First-principles data

nitrogen adatom layer on the aluminum-terminated Ni$_{2}$Al$_{3}$(10$\bar{1}$1) surface, 1.21 nm² cell; r²SCAN+rVV10//rev-vdW-DF2 (remark: not checked against measurements); E$_{f}$ per adsorbate at 0.8 nm⁻² (average, referenced to N$_{2}$(g)) -2.39 eV; E$_{f}$ per adsorbate at 2.5 nm⁻² (average, referenced to N$_{2}$(g)) -2.32 eV; E$_{f}$ per adsorbate at 4.1 nm⁻² (average, referenced to N$_{2}$(g)) -2.22 eV; E$_{f}$ per adsorbate at 12.4 nm⁻² (average, referenced to N$_{2}$(g)) -1.52 eV
an adlayer of atomic Al on Al/Cu-terminated θ-CuAl2(101), 1.41 nm² cell; rev-vdW-DF2 (remark: not checked against measurements; lies above a mixture of thinner and denser layers in rev-vdW-DF2); average formation energy per adsorbate with respect to solid Al, 6.4 adsorbates/nm² -0.03 eV; average formation energy per adsorbate with respect to solid Al, 8.5 adsorbates/nm² -0.03 eV; average formation energy per adsorbate with respect to solid Al, 10.7 adsorbates/nm² -0.06 eV